Calculated properties

When SnSi5 in I-4m2, tetragonal is calculated with GFN1-xTB (tight binding) (remark: without LO-TO splitting), the highest optical phonon frequency at Γ is 455 1/cm. When Al2CuSe3I in Cm, monoclinic (4 GPa) is calculated with DFT-r2SCAN, the unit cell dimension a is 12.81 Å, the lattice parameter b is 3.820 Å, the lattice parameter c is 6.812 Å, the mass per unit volume is 4.862 g cm⁻³, the mean nearest-neighbor separation is 2.385 Å and the shortest Al–neighbor distance in the first coordination shell is 2.356 Å. When SnInAu in F-43m, cubic is calculated with SCAN+rVV10, the atomic volume is 23.4 Å^3/atom. We ran N12 on MgSiF6 in Fm-3m, cubic and found that its Voigt–Reuss–Hill shear modulus is 52.88 GPa, its E_Hill is 133.7 GPa, its C11 is 223.2 GPa, its C12 is 30.16 GPa and its C44 is 34.51 GPa. We ran PET-OMAD-S (machine-learned potential) on AgCd2GaSe4 in I-42m (remark: without LO-TO splitting) and found that its highest optical phonon frequency at Γ is 231 1/cm. We ran DFT-r2SCAN on Al2PtRu3Ti2 in P4/mmm, tetragonal and found that its density of states N(E) averaged over approximately E_F ± 0.2 eV is 0.238 states/eV per atom. We ran DFT-PBEsol on CaVO3 in Cmcm and found that its atomic volume is 16.4 Å^3/atom. We ran DFT-PBEsol on MgIn2Se4 in I-42m and found that its calculated lowest direct bandgap is 0.956 eV. When Cd2GeSiAs3P in P1 is calculated with DFT-PBEsol, the formation energy is -0.09 eV/atom. When TiAl3-type InPd3 is calculated with DFT-r2SCAN, the ρλ perpendicular to the c-axis is 12.70 10⁻¹⁶ Ω m² and the ρ_0λ along c is 9.558 10⁻¹⁶ Ω m². We ran r2SCAN+D3(BJ) on RbCs3Te2 in P-4m2, tetragonal and found that its calculated lowest direct bandgap is 2.232 eV. We ran MACE-MPA-0 (machine-learned potential) on CdAuCsTe2 in Cmme, orthorhombic (remark: without LO-TO splitting) and found that its highest optical phonon frequency at Γ is 190 1/cm.